First-principles data

Q: What does HSE06 give for a C dopant on a N site (site 1 of 2) in RuTi3Zr2N6 [#12] (C doping level: 4.17%) (remark: doubtful: the cells may differ in a second way, such as a distortion that only some of them made, so their differences needn't come from the stated change)?
A: The density of states within about 0.4 eV of the Fermi level is 0.267 states/eV per atom.

Task: estimate the PBEsol result for neutral interstitial H in IrWNbO9 [#143] (36-site supercell).
Answer: density of states within about 0.4 eV of the Fermi level 0.321 states/eV per atom

Q: What does TM give for dizirconium silicide (Zr2Si) [#140]?
A: The density of states within about 0.4 eV of the Fermi level is 0.591 states/eV per atom.

Q: What does r2SCAN give for Rh5RuMoTa [#38]?
A: The density of states within about 0.4 eV of the Fermi level is 0.623 states/eV per atom.

Q: What does optB88-vdW give for Ca substituting for Y in Y2IrAl3 [P63/mmc] (1 in 12)?
A: The density of states within about 0.4 eV of the Fermi level is 0.523 states/eV per atom.

Q: What does HSE06 give for Al8Cu2Ni2W3Ru [#69]?
A: The density of states within about 0.4 eV of the Fermi level is 0.371 states/eV per atom.

Q: What does BEEF-vdW give for Au substituting for Rh in CaRh2P2 [I4/mmm] (1 in 10)?
A: The density of states within about 0.4 eV of the Fermi level is 0.506 states/eV per atom.

Task: estimate the OFR2 result for Ca5NbO6 [C2/m].
Answer: density of states within about 0.4 eV of the Fermi level 0.508 states/eV per atom

Task: estimate the PBEsol result for Fe4Ta4TiHf7 [#12] (remark: doubtful: it relaxed to a cell whose proportions differ from the given one's by over 8%).
Answer: density of states within about 0.4 eV of the Fermi level 1.011 states/eV per atom, spin polarisation near the Fermi level 1.20 %, largest spin moment on one atom 0.720 μB and energy of mixing from Ti2TaFe and Hf2TaFe in the I4/mmm structure 10.95 meV/atom

Q: What does OFR2 give for Ba2Ir2BSn2 [#12]?
A: The density of states within about 0.4 eV of the Fermi level is 0.416 states/eV per atom.

Task: estimate the PBEsol result for Ba substituting for Sr (site 2 of 2) in Sr3Ti2RuO9 [P-3m1] (1 in 6).
Answer: density of states within about 0.4 eV of the Fermi level 0.223 states/eV per atom, spin polarisation near the Fermi level -32.88 %, net spin moment of the cell 3.997 μB and largest spin moment on one atom 1.149 μB

Task: estimate the LDA result for SrIn5 [F-43m].
Answer: density of states within about 0.4 eV of the Fermi level 0.566 states/eV per atom

Task: estimate the MS2 result for an In dopant on a Pd site (site 3 of 4) in Pd9PtNb2 [#123] (1-in-18 replacement).
Answer: density of states within about 0.4 eV of the Fermi level 0.734 states/eV per atom

Task: estimate the PBEsol result for a Ti dopant on a Sc site in ZnNi3Sc2 [#194] (1-in-12 replacement).
Answer: density of states within about 0.4 eV of the Fermi level 0.711 states/eV per atom

Task: estimate the vdW-DF3-opt2 result for RhMnBaP2 [#22].
Answer: density of states within about 0.4 eV of the Fermi level 0.573 states/eV per atom

Q: What does r2SCAN give for a neutral Nb antisite on the Pt site in PtNb6Ge [#200] (32-site supercell)?
A: The density of states within about 0.4 eV of the Fermi level is 1.010 states/eV per atom.

Task: estimate the MS0 result for a Se dopant on a S site (next to 6 Hf) in ZrHfCS [#187] (1-in-8 replacement).
Answer: density of states within about 0.4 eV of the Fermi level 0.210 states/eV per atom

Q: What does BEEF-vdW give for a Ba dopant on a Sr site in Sn4In2PdSr2 [#139] (1-in-8 replacement)?
A: The density of states within about 0.4 eV of the Fermi level is 0.489 states/eV per atom.

Q: What does HISS give for a Ge dopant on an In site in antiperovskite InSc3N (1-in-7 replacement)?
A: The density of states within about 0.4 eV of the Fermi level is 0.406 states/eV per atom.

Q: What does r2SCAN give for a neutral Ag antisite on the Ga site in GaAgSr2 [#123] (32-site supercell)?
A: The density of states within about 0.4 eV of the Fermi level is 0.653 states/eV per atom.

Q: What does r2SCAN give for ZnAuTi4 [#123]?
A: The density of states within about 0.4 eV of the Fermi level is 0.692 states/eV per atom.

Task: estimate the vdW-DF3-opt1 result for a neutral vacant Sr site (next to 7 Cu and 6 Sr) in GaCu3Sr4 [#25] (32-site supercell).
Answer: density of states within about 0.4 eV of the Fermi level 0.668 states/eV per atom

Task: estimate the AM05 result for Co3RhLa2As4 [#21].
Answer: density of states within about 0.4 eV of the Fermi level 0.660 states/eV per atom, spin polarisation near the Fermi level 0.92 % and largest spin moment on one atom 0.863 μB

Q: What does r2SCAN give for a Ta dopant on a Hf site (12-fold site) in VHf6As2 [#157] (1-in-18 replacement)?
A: The density of states within about 0.4 eV of the Fermi level is 0.694 states/eV per atom.

Q: What does r2SCAN give for a neutral Pd vacancy in Mn2Pt9Pd [P4/mmm] (48-atom cell)?
A: The density of states within about 0.4 eV of the Fermi level is 0.860 states/eV per atom, the spin polarisation near the Fermi level is 6.32 % and the largest spin moment on one atom is 4.202 μB.

Q: What does OFR2 give for a Se dopant on a S site (site 6 of 8) in TaZrHf2S8 [#8] (1-in-16 replacement)?
A: The density of states within about 0.4 eV of the Fermi level is 0.290 states/eV per atom.

Task: estimate the r2SCAN+rVV10 result for Pt substituting for Ru in MgRu2B2 [P4/mbm] (1 in 12).
Answer: density of states within about 0.4 eV of the Fermi level 0.326 states/eV per atom

Q: What does r2SCAN give for an In dopant on a Pt site in L10 PtCo [#123] (In doping level: 12.5%)?
A: The density of states within about 0.4 eV of the Fermi level is 0.822 states/eV per atom, the spin polarisation near the Fermi level is -66.00 %, the net spin moment of the cell is 18.46 μB and the largest spin moment on one atom is 2.101 μB.

Q: What does vdW-DF-cx give for GaPd5Y [#123]?
A: The density of states within about 0.4 eV of the Fermi level is 0.390 states/eV per atom.

Task: estimate the r2SCAN+rVV10 result for W3TaS2Se6 [#25].
Answer: density of states within about 0.4 eV of the Fermi level 0.301 states/eV per atom

Task: estimate the v2-sregTM result for Cd2Ca [#194].
Answer: density of states within about 0.4 eV of the Fermi level 0.496 states/eV per atom

Task: estimate the HSE06 result for BaCoGa6 [P4/mmm].
Answer: density of states within about 0.4 eV of the Fermi level 0.330 states/eV per atom